amorphous gallium-zinc oxide (5:1 Ga:Zn), Ga atom (bonded to 4 O; 3.82 Å from the defect) at an O vacancy holding two H (charge +2; as one H on metal and a hydroxyl; the missing O was bonded to 3 Ga; nearest metals Ga at 1.8 Å, Ga at 1.8 Å, Ga at 2.5 Å, Ga at 3.3 Å and Ga at 3.4 Å) | HSE06 on r2SCAN geometries (remark: such values missed their lab check; a learned potential made the glass) | C_Q (e²qQ/h) of ⁷¹Ga -21.8 MHz